## Si dangling bond (backed by two Si and one O) with Sb in place of the Si near the interface of SiO2 on Si0.75Ge0.25(001) strained to Si, depth in Si0.75Ge0.25 = 0.8 Å, relative to interface 2
HISS results
remark: one site in one model; shallow levels aren't counted
thermodynamically stable charge state for all Fermi levels in the Si0.75Ge0.25 gap: 0.00 e

## In on Si's site near the interface of pseudomorphic Si0.75Ge0.25 on Si(001), 3.4 Å into the Si from interface 1
DFT-r2SCAN results
remark: one site in one model; shallow levels aren't counted
thermodynamically stable charge state for all Fermi levels in the Si0.75Ge0.25 gap: -1 e